tetragonal Sr3YIn4 (P4/mmm) | r²SCAN | Bader volume averaged over Sr sites: 21.7 Å3 | Bader volume averaged over Y sites: 19.1 Å3 | Bader volume averaged over In sites: 41.9 Å3
Sr2Au4Zn3Ge (P-4m2) | r²SCAN | Bader volume averaged over Sr sites: 19.0 Å3 | Bader volume averaged over Au sites: 27.1 Å3 | Bader volume averaged over Zn sites: 15.5 Å3 | Bader volume averaged over Ge sites: 19.7 Å3
cubic SrPt4Sn (F-43m) | r²SCAN | Bader volume averaged over Sr sites: 15.6 Å3 | Bader volume averaged over Pt sites: 19.6 Å3 | Bader volume averaged over Sn sites: 20.1 Å3
orthorhombic C3H5N3O5Sr (Ima2) | r2SCAN+rVV10 | Bader volume averaged over Sr sites: 16.8 Å3 | Bader volume averaged over C sites: 3.8 Å3 | Bader volume averaged over O sites: 15.5 Å3 | Bader volume averaged over N sites: 12.8 Å3 | Bader volume averaged over H sites: 1.8 Å3
rhombohedral La8Ge3Se4S (R-3m) | r2SCAN+rVV10 | Bader volume averaged over La sites: 23.6 Å3 | Bader volume averaged over Ge sites: 35.7 Å3 | Bader volume averaged over Se sites: 34.3 Å3 | Bader volume averaged over S sites: 30.5 Å3
orthorhombic Ca5RhPd2 (Pbam) | r²SCAN | Bader volume averaged over Ca sites: 15.8 Å3 | Bader volume averaged over Rh sites: 44.1 Å3 | Bader volume averaged over Pd sites: 41.2 Å3
orthorhombic Ca3Ga3Si2 (Cmcm) | r²SCAN | Bader volume averaged over Ca sites: 14.9 Å3 | Bader volume averaged over Ga sites: 26.6 Å3 | Bader volume averaged over Si sites: 28.3 Å3
orthorhombic La5Ge3N9 (Aea2) | r²SCAN | Bader volume averaged over La sites: 19.4 Å3 | Bader volume averaged over Ge sites: 9.0 Å3 | Bader volume averaged over N sites: 15.3 Å3